2H-WS2 (P63/mmc) doped on the S site to Cl/(Cl + S) = 6.25% (2.3×10²¹ cm⁻³), bulk van der Waals crystal, ordered neutral dopants, lattice fixed at undoped-host r2SCAN+rVV10 values, 3m site, without spin-orbit coupling by HSE06 on r2SCAN+rVV10 geometries (remark: this method missed its lab check; another form is close in energy, and other methods may prefer it) → optical effective mass along the c axis (undoped host, rigid bands, same electron concentration) 0.772 m_0, optical effective mass for E ⊥ c (pure host, rigid bands, equal electron count) 0.534 m_0
α-Ga2O3 in space group R-3c with H on 1.04% of its O sites, N(H) = 6.5×10²⁰ cm⁻³, non-SOC calculation, ordered array of neutral impurities, host at its undoped r2SCAN lattice constants by TASK on r2SCAN geometries (remark: the same calculation in HSE06 missed its lab check) → optical effective mass along the c axis (undoped host, rigid bands, same electron concentration) 0.401 m_0, optical effective mass for E ⊥ c (pure host, rigid bands, equal electron count) 0.382 m_0
Zn2SnO4 (P4122) containing 7.7×10²⁰ cm⁻³ substitutional Sb on Sn sites (6.25% site fraction), non-SOC calculation, ordered array of neutral impurities, host at its undoped r2SCAN lattice constants by LAK on r2SCAN geometries (remark: the same calculation in HSE06 missed its lab check) → optical effective mass along the c axis (undoped host, rigid bands, same electron concentration) 0.403 m_0, optical effective mass for E ⊥ c (pure host, rigid bands, equal electron count) 0.398 m_0
InAlP2 (space group P-4m2) in which Mg replaces 3.12% of the In atoms (3.4×10²⁰ cm⁻³), neutral dopants arranged periodically in an ordered alloy, fixed undoped r2SCAN cell, without spin-orbit interaction by TASK on r2SCAN geometries (remark: the same calculation in HSE06 missed its lab check) → hole optical effective mass along c from the rigid bands of the pristine host at equal carrier density 0.680 m_0, m_opt,⊥c of the pristine host under rigid-band hole doping to the same carrier concentration 0.540 m_0
GaAlAs2 in the P-4m2 structure with 12.5% Be occupancy of the Ga sublattice (1.4×10²¹ cm⁻³), neutral dopants arranged periodically in an ordered alloy, fixed undoped r2SCAN cell, without spin-orbit interaction by r2SCAN (remark: the same calculation in HSE06 missed its lab check) → hole optical effective mass along c from the rigid bands of the pristine host at equal carrier density 0.510 m_0, m_opt,⊥c of the pristine host under rigid-band hole doping to the same carrier concentration 0.510 m_0
InAlP2 (P-4m2) with Zn on 12.5% of the Al sites (1.4×10²¹ cm⁻³), ordered alloy, periodic array of neutral dopants, at the undoped r2SCAN lattice, no spin-orbit coupling by r2SCAN (remark: the same calculation in HSE06 missed its lab check) → hole optical effective mass along c from the rigid bands of the pristine host at equal carrier density 0.723 m_0, m_opt,⊥c of the pristine host under rigid-band hole doping to the same carrier concentration 0.680 m_0
γ-InSe (R3m) with P on 2% of the Se sites (3.4×10²⁰ cm⁻³), bulk layered crystal, periodic array of neutral dopants, site beside 3 In (in its layer's lower half, along z), at the undoped r2SCAN+rVV10 lattice, site symmetry 3m, no spin-orbit coupling by r2SCAN on r2SCAN+rVV10 geometries (remark: the same calculation in HSE06 missed its lab check; another form is close in energy, and other methods may prefer it) → hole optical effective mass along c from the rigid bands of the pristine host at equal carrier density 0.212 m_0, m_opt,⊥c of the pristine host under rigid-band hole doping to the same carrier concentration 1.41 m_0
zirconium-doped Ga2O3 in the α (R-3c) phase (Zr on 3.12% of Ga sites, 1.3×10²¹ Zr atoms per cm³), non-SOC calculation, ordered array of neutral impurities, host at its undoped r2SCAN lattice constants by HSE06 on r2SCAN geometries (remark: this method missed its lab check) → optical effective mass along the c axis (undoped host, rigid bands, same electron concentration) 0.439 m_0, optical effective mass for E ⊥ c (pure host, rigid bands, equal electron count) 0.414 m_0
MoTe2 (2H polytype, P63/mmc) containing 2.6×10²⁰ Sb atoms per cm³ on 1% of its Te lattice sites, layered crystal in bulk form, neutral dopant superlattice, r2SCAN+rVV10 cell parameters of the undoped host, SOC excluded by LAK on r2SCAN+rVV10 geometries (remark: the same calculation in HSE06 missed its lab check) → hole optical effective mass along c from the rigid bands of the pristine host at equal carrier density 1.71 m_0, m_opt,⊥c of the pristine host under rigid-band hole doping to the same carrier concentration 0.971 m_0
wurtzite CdS (P63mc) with an Br-for-S substitution level of 1.39%, 2.8×10²⁰ per cm³, periodic dopant array, charge state q = 0, cell fixed to the undoped r2SCAN+rVV10 lattice, no SOC by TASK on r2SCAN geometries (remark: the same calculation in HSE06 missed its lab check) → optical effective mass along the c axis (undoped host, rigid bands, same electron concentration) 0.306 m_0, optical effective mass for E ⊥ c (pure host, rigid bands, equal electron count) 0.346 m_0
γ-InSe (R3m) with P on 6.25% of the Se sites (1.1×10²¹ cm⁻³), bulk layered crystal, periodic array of neutral dopants, site beside 3 In (in its layer's lower half, along z), at the undoped r2SCAN+rVV10 lattice, site symmetry 3m, no spin-orbit coupling by LAK on r2SCAN+rVV10 geometries (remark: the same calculation in HSE06 missed its lab check; another form is close in energy, and other methods may prefer it) → hole optical effective mass along c from the rigid bands of the pristine host at equal carrier density 0.335 m_0, m_opt,⊥c of the pristine host under rigid-band hole doping to the same carrier concentration 1.39 m_0
α-Ga2O3 (R-3c) with Ce on 3.12% of the Ga sites (1.3×10²¹ cm⁻³), periodic array of neutral dopants, at the undoped r2SCAN lattice, no spin-orbit coupling by LAK on r2SCAN geometries (remark: the same calculation in HSE06 missed its lab check; dopant states pin the Fermi level, so the carrier count is an estimate) → optical effective mass along the c axis (undoped host, rigid bands, same electron concentration) 0.298 m_0, optical effective mass for E ⊥ c (pure host, rigid bands, equal electron count) 0.287 m_0
Zn2SnO4 (P4122) with 12.5% of the Zn sites occupied by Ga (3.1×10²¹ cm⁻³), neutral dopants periodically arranged on sites of symmetry 2 with 6-fold oxygen coordination, undoped lattice constants from r2SCAN, SOC omitted by TASK on r2SCAN geometries (remark: the same calculation in HSE06 missed its lab check; another form is close in energy, and other methods may prefer it) → optical effective mass along the c axis (undoped host, rigid bands, same electron concentration) 0.599 m_0, optical effective mass for E ⊥ c (pure host, rigid bands, equal electron count) 0.630 m_0
InGaZnO4 (R3m) with Sb on 4% of the Zn sites (4.9×10²⁰ cm⁻³), crystal with Ga and Zn in separate layers, periodic array of neutral dopants, at the undoped r2SCAN lattice, site symmetry m, no spin-orbit coupling by r2SCAN (remark: the same calculation in HSE06 missed its lab check) → optical effective mass along the c axis (undoped host, rigid bands, same electron concentration) 0.355 m_0, optical effective mass for E ⊥ c (pure host, rigid bands, equal electron count) 0.354 m_0
WS2 (2H polytype, P63/mmc) containing 3.7×10²⁰ N atoms per cm³ on 1% of its S lattice sites, layered crystal in bulk form, neutral dopant superlattice, r2SCAN+rVV10 cell parameters of the undoped host, SOC excluded by r2SCAN on r2SCAN+rVV10 geometries (remark: the same calculation in HSE06 missed its lab check) → hole optical effective mass along c from the rigid bands of the pristine host at equal carrier density 0.788 m_0, m_opt,⊥c of the pristine host under rigid-band hole doping to the same carrier concentration 0.679 m_0
Si3Ge (space group P-4m2) in which As replaces 0.521% of the Si atoms (1.9×10²⁰ cm⁻³), ordered alloy, periodic neutral dopants, 2Si+2Ge neighbor site, undoped r2SCAN lattice parameters, site sym. mm2, w/o SOC by LAK on r2SCAN geometries (remark: the same calculation in HSE06 missed its lab check; another form is close in energy, and other methods may prefer it) → optical effective mass along the c axis (undoped host, rigid bands, same electron concentration) 0.315 m_0, optical effective mass for E ⊥ c (pure host, rigid bands, equal electron count) 0.557 m_0
wurtzite CdS (P63mc) with Cl on 2.78% of the S sites (5.5×10²⁰ cm⁻³), periodic array of neutral dopants, at the undoped r2SCAN+rVV10 lattice, no spin-orbit coupling by LAK on r2SCAN geometries (remark: the same calculation in HSE06 missed its lab check) → optical effective mass along the c axis (undoped host, rigid bands, same electron concentration) 0.364 m_0, optical effective mass for E ⊥ c (pure host, rigid bands, equal electron count) 0.393 m_0